Simulation summary

Ni3GeSb in P-6m2 | r2SCAN, for the best-conducting or the mean polarisation (remark: above a zero of ε1 at 2.30 eV that is too damped to count) | energy of the lowest-lying plasmon mode for the most conducting or the mean polarization: 19.39 eV
AlCaB₄ in P6/mmm, #191 | r2SCAN, for the best-conducting or the mean polarisation | energy of the lowest-lying plasmon mode for the most conducting or the mean polarization: 18.87 eV
TlSr₂Ba₂ in I4/mmm, #139, wavelength: 555, thickness: 10 | PBEsol, for the best-conducting or the mean polarisation | energy of the lowest-lying plasmon mode for the most conducting or the mean polarization: 7.09 eV
Y₂CaTe₇ in Cmmm, #65 | r2SCAN+rVV10, for the best-conducting or the mean polarisation | energy of the lowest-lying plasmon mode for the most conducting or the mean polarization: 2.26 eV
LuCaSe₂ in I4₁/amd, #141 | r2SCAN, for the best-conducting or the mean polarisation | energy of the lowest-lying plasmon mode for the most conducting or the mean polarization: 1.92 eV
BiAgNa₂ in P4/mmm, #123 | r2SCAN+rVV10, for the best-conducting or the mean polarisation | energy of the lowest-lying plasmon mode for the most conducting or the mean polarization: 4.28 eV
ordered Mg₀.₅Zn₀.₅P in P4/mmm, #123 | r2SCAN, for the best-conducting or the mean polarisation | energy of the lowest-lying plasmon mode for the most conducting or the mean polarization: 17.61 eV
GaCuCa in Pnma, #62 | r2SCAN, for the best-conducting or the mean polarisation | energy of the lowest-lying plasmon mode for the most conducting or the mean polarization: 12.65 eV
Y2AlGe2 in P4/mbm | r2SCAN, for the best-conducting or the mean polarisation | energy of the lowest-lying plasmon mode for the most conducting or the mean polarization: 15.36 eV
IrTlO₃ in R-3, #148 | r2SCAN, for the best-conducting or the mean polarisation | energy of the lowest-lying plasmon mode for the most conducting or the mean polarization: 9.50 eV
Ni3GaC in Pm-3m | r2SCAN, for the best-conducting or the mean polarisation | energy of the lowest-lying plasmon mode for the most conducting or the mean polarization: 16.51 eV
ThYSbTe in P4/mmm, #123 | r2SCAN, for the best-conducting or the mean polarisation | energy of the lowest-lying plasmon mode for the most conducting or the mean polarization: 15.52 eV
Pd₇Mo₅Mg₈ in P4/mmm, #123, wavelength: 633, thickness: 10 | PBEsol, for the best-conducting or the mean polarisation (remark: above a zero of ε1 at 9.35 eV that is too damped to count) | energy of the lowest-lying plasmon mode for the most conducting or the mean polarization: 15.02 eV
MoNaO₃ in Pnma, #62 | r2SCAN, for the best-conducting or the mean polarisation | energy of the lowest-lying plasmon mode for the most conducting or the mean polarization: 2.22 eV
TiRh in P4/mmm | r2SCAN, for the best-conducting or the mean polarisation | energy of the lowest-lying plasmon mode for the most conducting or the mean polarization: 11.86 eV
NiYP in P-6m2, #187 | r2SCAN, for the best-conducting or the mean polarisation | energy of the lowest-lying plasmon mode for the most conducting or the mean polarization: 16.99 eV